Computed values

1. Pd4Sb3Te5(2-1-13) (space group R3): r²SCAN+rVV10 surface energy 0.7 J/m²
2. Gd2Co7B3(0001) (space group P6/mmm): DFT (r2SCAN) surface energy 2.1 J/m²
3. clinopyroxene calcium magnesium metasilicate: r²SCAN+rVV10 density 3.31 g/cm³, energy above competing phases -19 meV/atom, cohesive energy 6.32 eV/atom; vs measured: density 3.29 g/cm³ (diopside, single crystal)
4. Cu16In7Al8AsSe16S16 (space group P1): r²SCANh magnetic moment 0.0 μB per atom
5. La3CuGeSe7(10-11) (space group P63): r²SCAN+rVV10 surface energy 0.8 J/m²
6. osmium diselenide(010) (space group Pnnm): DFT (r2SCAN) surface energy 1.3 J/m²
7. HfTi3N (space group C2/m): DFT (r2SCAN) formation energy -0.8 eV per atom
8. NaCu4Cd8 (space group I4/mmm): r²SCAN+rVV10 volume 18 Å³ per atom